A Li-on-Ta substitution (LiTa) in TaLaBa₂O₆ in R3̄ (1 out of 4) was studied in DFT-r2SCAN, where its net μ_spin per cell equals 4 μB and its maximum local spin moment equals 0.500 μB.

The neutral Mn vacancy (VMn) in MnHf₅Sb₂ in C2/c (calculated in a cell of 32 atoms) was studied in DFT-PBEsol (remark: doubtful), where its net μ_spin per cell equals 0.000 μB.

Au substituting for Zn (site 4 of 4) in Cd4Zn4Se7Te in Pm (1 in 8) was studied in DFT (LDA) (remark: doubtful), where its net μ_spin per cell equals 0.472 μB and its maximum local spin moment equals 0.117 μB.

A neutral Al antisite on the S site (AlS) (2-fold site) in aluminum sulfide in I4₁md (calculated in a cell of 40 atoms) was studied in DFT-r2SCAN, where its net μ_spin per cell equals 1 μB and its maximum local spin moment equals 0.283 μB.

Within rMS-RPBEl, O substituting for F (site 3 of 3) in VB2F8 in C2/m (3.12% O) is found to have a net μ_spin per cell of 11 μB and a maximum local spin moment of 2.738 μB.

An Au-on-Si substitution (AuSi) in disilicon dinitride oxide in Cmc2₁ (1 out of 16) was studied in DFT-r2SCAN, where its net μ_spin per cell equals 1 μB and its maximum local spin moment equals 0.259 μB.

An Al-on-Sn substitution (AlSn) in SnAu₂U in R3̄m (1 out of 8) was studied in DFT-r2SCAN, where its net μ_spin per cell equals 0.021 μB.

A Gd-on-Ta substitution (GdTa) (site 2 of 2) in 6R-tantalum diselenide (1 out of 8) was studied in HSE06+D3(BJ), where its net μ_spin per cell equals 7.84 μB and its maximum local spin moment equals 7.078 μB.

Within DFT-PBEsol, a Cu-on-Mg substitution (CuMg) in wolframite-type magnesium tungstate (Cu doping level: 25%) is found to have a net μ_spin per cell of 1 μB and a maximum local spin moment of 0.630 μB.

S substituting for F (site 1 of 2) in MgMoF6 in C2/m (1 in 24) was studied in r²SCAN+D3(BJ), where its net μ_spin per cell equals 7 μB and its maximum local spin moment equals 1.278 μB.

The neutral K vacancy (VK) in CuK₂P in Cmcm (calculated in a cell of 32 atoms) was studied in r²SCAN+D3(BJ), where its net μ_spin per cell equals 1 μB and its maximum local spin moment equals 0.057 μB.

A neutral Li vacancy in LiSc2NbN4 in Fmm2 (32-atom cell) was studied in DFT-PBEsol (remark: doubtful), where its net μ_spin per cell equals 0.424 μB and its maximum local spin moment equals 0.080 μB.

Within DFT-PBEsol, the neutral O vacancy (VO) in PdIrCs₂O₆ in P3̄m1 (calculated in a cell of 30 atoms) (remark: not the ground state) is found to have a net μ_spin per cell of 5 μB and a maximum local spin moment of 1.101 μB.

The neutral K vacancy (VK) in K₂HF in R3̄m (calculated in a cell of 52 atoms) was studied in DFT-PBEsol, where its net μ_spin per cell equals 1 μB and its maximum local spin moment equals 0.139 μB.

The neutral Ru vacancy (VRu) in double perovskite RuGdSr₂O₆ (calculated in a cell of 40 atoms) was studied in DFT-r2SCAN (remark: not the ground state), where its net μ_spin per cell equals 32 μB and its maximum local spin moment equals 6.711 μB.

The neutral O vacancy (VO) in PtMnBaO₆ in P312 (calculated in a cell of 27 atoms) was studied in DFT-r2SCAN, where its net μ_spin per cell equals 5 μB and its maximum local spin moment equals 2.427 μB.

Within PBEsol+SOC, the neutral Al vacancy (VAl) (site 2 of 3) in Al₃B₂N₅ in R3m (calculated in a cell of 40 atoms) is found to have a net μ_spin per cell of 0.992 μB, a maximum local spin moment of 0.227 μB and a highest atom-resolved orbital moment m_L in absolute value of 0.001 μB.

An Au-on-Hf substitution (AuHf) in cotunnite hafnium oxide in Pnma (1 out of 8) was studied in r²SCAN+rVV10, where its net μ_spin per cell equals 1 μB and its maximum local spin moment equals 0.315 μB.

The neutral Sr self-interstitial (Srᵢ) in GaRuSr₄O₈ in Cmmm (calculated in a cell of 28 atoms) was studied in r²SCAN+D3(BJ)-ATM (remark: not the ground state), where its net μ_spin per cell equals 4 μB and its maximum local spin moment equals 1.198 μB.

Within DFT-PBEsol, a Sb-on-Se substitution (SbSe) in cubic sodium tetraselenophosphate (1 out of 16) is found to have a net μ_spin per cell of 1 μB and a maximum local spin moment of 0.251 μB.

Within DFT-r2SCAN, a Ca-on-Nb substitution (CaNb) in trigonal lithium niobate (1 out of 8) is found to have a net μ_spin per cell of 3 μB and a maximum local spin moment of 0.680 μB.

Within DFT-r2SCAN, As substituting for O in hexagonal LiO in P63/mmc (25% As) (remark: doubtful: the moment doesn't fit the electron count, so bands are partly filled on this k-mesh) is found to have a net μ_spin per cell of 0.876 μB and a maximum local spin moment of 0.456 μB.

Within optB86b-vdW, a Ta-on-Sn substitution (TaSn) (3-fold site) in tritin tetroxide in P2₁/c (1 out of 12) is found to have a net μ_spin per cell of 0.999 μB.

The neutral Zn vacancy (VZn) in ordered Mg₀.₇₅Zn₀.₂₅O in C2/m (calculated in a cell of 32 atoms) was studied in DFT-PBEsol, where its net μ_spin per cell equals 2 μB and its maximum local spin moment equals 0.207 μB.